DFT results

Q: What does r2SCAN0 give for InGaS₂ (space group Pmn2₁, orthorhombic) (ε = -2.4% along [010], all other strain components zero)?
A: The theoretical smallest valence-to-conduction band gap at the same k-point is 3.800 eV.

Q: What does SevenNet-0 (machine-learned potential) give for Ge₃PO₄F₃ (space group P1, triclinic) (remark: without LO-TO splitting)?
A: The highest-frequency Γ mode without LO–TO splitting is 958 cm^-1.